Computed values

LaAuInGa$_{2}$ (100) surface [Imm2], 8.7 Å thick film / r2SCAN+D3(BJ) / electron work function: 4.00 eV
YNiGe2 [Cmcm], (001) surface, 4.1 Å film / DFT-LDA / electron work function: 4.43 eV
MoCu (110) surface [P4/mmm], 3.6 Å thick film / MS1 / electron work function: 4.29 eV
Zr2TiGa2 [P4/mbm], (101) surface, 6.6 Å film / r²SCAN (remark: doubtful) / electron work function: 3.61 eV
Rh$_{4}$Ni$_{3}$Ge (100) surface [I4/mmm], 5.7 Å thick film / r²SCAN (remark: doubtful) / electron work function: 4.89 eV
Y$_{3}$Ru$_{2}$In (110) surface [P4/mmm], 9.7 Å thick film / HSE / electron work function: 3.53 eV
Y$_{2}$ZnIn (110) surface [Fm$\bar{3}$m], 7.7 Å thick film / TM / electron work function: 3.74 eV
BaAsF (110) surface [Cmcm], 8.5 Å thick film / GGA-PBEsol / electron work function: 2.14 eV
Ca4La2As3O2 [I4/mmm], (101) surface, 13.3 Å film / HSE / electron work function: 2.28 eV
Mn$_{2}$Ga$_{2}$Sn, (0001)-oriented slab, about 15 Å thick, orientation given in the ordered crystal's axes, with cadmium in place of the outermost gallium / vdW-DF2 / electron work function: 4.28 eV
Pd3Ni3Ge2Si [P-62m], (10-10) surface, 16.1 Å film / HSE / electron work function: 4.60 eV
RuNi$_{3}$Al$_{4}$ (110) surface [P4/mmm], 4.2 Å thick film / GGA-PBEsol / electron work function: 4.85 eV
CaYPt$_{2}$ (110) surface [P4/mmm], 12.2 Å thick film / MS-PBEl / electron work function: 3.02 eV
MoSi2, (001) film, about 8 Å thick, with As for the outermost Si / DFT-LDA / electron work function: 4.96 eV
Ca$_{2}$Zn$_{3}$Al (10$\bar{1}$0) surface [P6$_{3}$/mmc], 4.8 Å thick film / DFT-LDA / electron work function: 1.79 eV
Au$_{2}$AgZn (110) surface [P4/mmm], 4.2 Å thick film / r²SCAN (remark: doubtful) / electron work function: 4.59 eV
MgTaIr$_{2}$ (110) surface [P4/mmm], 6.3 Å thick film / r²SCAN / electron work function: 4.73 eV
Mg$_{2}$LaZn$_{4}$ (100) surface [I4/mmm], 6.9 Å thick film / HISS+SOC / electron work function: 4.05 eV
Ni2TeSe3 [R-3m], sheet, 1 layer / r2SCAN+rVV10 / electron work function: 4.88 eV
Hf$_{2}$NbAl (010) surface [Cmcm], 4.9 Å thick film / TM / electron work function: 3.49 eV
CuCoS2, (11-20) film, about 12 Å thick (on the ordered crystal's own axes), with Ni for the outermost Co / r²SCAN / electron work function: 5.40 eV
ZrIrPdAl (110) surface [F$\bar{4}$3m], 4.5 Å thick film / r2SCAN+rVV10 / electron work function: 3.97 eV
Ti2PtAgAl2 [P-6m2], (11-20) surface, 6.6 Å film / GGA-PBEsol / electron work function: 4.75 eV
Pt$_{2}$AgGa$_{2}$ (100) surface [P4/mbm], 11.1 Å thick film / TASK / electron work function: 4.66 eV
Ti$_{5}$Co$_{6}$Cu (001) surface [Immm], 18.1 Å thick film / GGA-PBEsol / electron work function: 4.51 eV
TaPt, (110)-oriented slab, film thickness ca. 9 Å, Miller–Bravais indices {11-22} in the underlying hexagonal lattice / WC / electron work function: 4.53 eV
AuAg$_{6}$Zn$_{2}$, (110)-oriented slab, about 11 Å thick, orientation given in the ordered crystal's axes, with palladium in place of the outermost silver / DFT-LDA (remark: doubtful: the cells may differ in a second way, such as a distortion that only some of them made, so their differences needn't come from the stated change) / electron work function: 5.02 eV
ScNi2Sb [P63/mmc], (10-10) surface, 3.6 Å film / GGA-PBEsol / electron work function: 3.53 eV
WRuNiSi3 [R3m], (11-20) surface, 5.8 Å film / DFT-LDA / electron work function: 4.92 eV
Pd$_{2}$Sn$_{3}$ (0001) surface [P6$_{3}$/mmc], 19.5 Å thick film / DFT-LDA / electron work function: 4.17 eV
MgZrSb (001) surface [P4/nmm], 14.7 Å thick film / HSE (remark: doubtful) / electron work function: 3.89 eV
WSTe [F-43m], (001) surface, 5.1 Å film / GGA-PBEsol / electron work function: 4.71 eV